Computed values

Task: estimate the HSE06+D3 result for TlIn2(OH)F8·H2O (P2_1/m).
Answer: calculated band gap 4.15 eV

Task: estimate the r2SCAN+rVV10 result for TiAu2K2Te4 (I222).
Answer: formation energy -0.66 eV/atom

Q: What does HSE06 hybrid DFT give for Ta7AuSr12O32 (P1)?
A: The volume is 15.4 Å³/atom.

Task: estimate the r2SCAN meta-GGA result for CuCoO2 (P63/mmc).
Answer: shear modulus 78 GPa and Young's modulus 207 GPa